vdW-DF-cx gives AuIn2Sn (P-6m2) (on the lattice of AuAg2Sn) an electronic DOS in a window of about ±0.2 eV centered on the Fermi energy of 0.352 states/eV per atom.
PBE+D3 predicts that In (I4/mmm, No. 139) (+2.4% [100] uniaxial strain) (remark: doubtful: the k-mesh, or the interpolation on it, may be too coarse) has an E_strain of 0.057 meV/atom and a uniaxial stress (tension positive) of 0.290 GPa.
EAM (force field) predicts that intermetallic Ta3Mo (P4/mmm, No. 123) has a polycrystalline shear modulus in the Voigt-Reuss-Hill approximation of 75.90 GPa, a VRH-averaged elastic modulus E of 202.6 GPa, an elastic stiffness coefficient c11 of 316.5 GPa, an elastic stiffness coefficient c12 of 130.6 GPa, an elastic stiffness coefficient c13 of 167.2 GPa and an elastic stiffness coefficient c33 of 273.5 GPa.
DFT (PBEsol) predicts that intermetallic Ag2CuAl (I-4m2, No. 119) has a cell volume per atom of 14.8 Å³/atom.
DFT (PBEsol) predicts that TaNbC2 (tantalum niobium carbide) (P-6m2, No. 187) has an elastic stiffness coefficient c13 of 151.8 GPa, an elastic stiffness coefficient c33 of 740.3 GPa, an elastic stiffness coefficient c44 of 64.94 GPa, a directionally averaged bare plasma frequency of 5.397 eV, an ab-plane unscreened plasma frequency of 5.744 eV and a free-carrier plasma energy in the c direction of 4.625 eV.
DFT (PBEsol) gives As2 B1 Ga1 (R3m, No. 160) (biaxially strained by -2.25% in the (0001) plane) a B_0 of 105 GPa.
AM05+U predicts that zincblende BeSe (F-43m, No. 216) has a directional harmonic mean hole mass ⟨1/m_h*⟩⁻¹ of 0.355 m₀.
DFT (PBEsol) gives C1 O1 Ta1 V1 (P-6m2, No. 187) a B_0 of 254 GPa.
SCAN gives ZnO (F-43m) (-3% uniaxial strain along [111]) an E_strain of 5.944 meV/atom and a uniaxial stress (tension positive) of -5.237 GPa.
DFT (PBEsol) gives GaAlP2 (gallium aluminum phosphide) (P-4m2, No. 115) (biaxially strained by +1.2% in the (110) plane) a directional harmonic mean hole mass ⟨1/m_h*⟩⁻¹ of 0.261 m₀, a polycrystalline shear modulus in the Voigt-Reuss-Hill approximation of 48.83 GPa, a VRH-averaged elastic modulus E of 122.2 GPa, an E_strain of 2.159 meV/atom and a ν (Hill average) of 0.252.
DFT (PBEsol) gives InAl2N3 (indium aluminum nitride) (P-3m1, No. 164) a lowest optical phonon frequency at Γ (imaginary shown as negative) of 154.8 cm⁻¹ and an in-plane (⊥ c) lattice thermal conductivity at 300 K of 15.11 W m⁻¹ K⁻¹.
DFT (PBEsol) gives tetragonal SnP a calculated bandgap energy of 0.00 eV.
r²SCAN+rVV10 predicts that S1 Se1 Zn2 (P-4m2, No. 115) (biaxially strained by -2% in the (001) plane) has a cell volume per atom of 20.5 Å³/atom.
rev-vdW-DF2 gives B1 N1 (P-6m2, No. 187) (under biaxial strain of +3% in the (0001) plane, other dimensions fixed) an average nearest-neighbour interatomic distance of 1.494 angstrom, a d_min(B–first shell) of 1.494 angstrom and a d_max from B to its first coordination shell of 1.494 angstrom.
revTPSS predicts that KMgP (P4/nmm) has a conduction-band effective mass of 0.21 m₀.
mBJ predicts that rhombohedral Al4C3 (+0.75% [0001] uniaxial strain) has a calculated bandgap energy of 2.00 eV. When unstrained Al4C3 (R-3m) is measured, the band gap is 2.0 eV (approximate value).